{"formula": "tetragonal YPt₇Sb₂", "sg": "No. 139", "xc": "r2SCAN meta-GGA", "shear modulus G [GPa]": 60, "Young's modulus (Y) [GPa]": 160}
{"formula": "tetragonal SrO₂", "sg": "No. 139", "xc": "r2SCAN meta-GGA", "shear modulus G [GPa]": 49, "Young's modulus (Y) [GPa]": 124}
{"formula": "LiAsO3", "sg": "C2/c", "xc": "r2SCAN meta-GGA", "shear modulus G [GPa]": 33, "Young's modulus (Y) [GPa]": 83}
{"formula": "Mg2Ni3Si", "sg": "R-3m", "xc": "r2SCAN meta-GGA", "shear modulus G [GPa]": 83, "Young's modulus (Y) [GPa]": 208}
{"formula": "monoclinic La₂Ru₂Si₂C", "sg": "No. 12", "xc": "r2SCAN meta-GGA", "shear modulus G [GPa]": 52, "Young's modulus (Y) [GPa]": 135}
{"formula": "AuCu3-type YbTl₃", "xc": "r2SCAN meta-GGA", "shear modulus G [GPa]": 16, "Young's modulus (Y) [GPa]": 42}
{"formula": "trigonal Sr₂In₂S₅", "sg": "No. 164", "xc": "r2SCAN+rVV10", "shear modulus G [GPa]": 16, "Young's modulus (Y) [GPa]": 42}
{"formula": "tetragonal Fe₇Co₄Ga", "sg": "No. 123", "xc": "r2SCAN meta-GGA", "shear modulus G [GPa]": 101, "Young's modulus (Y) [GPa]": 258}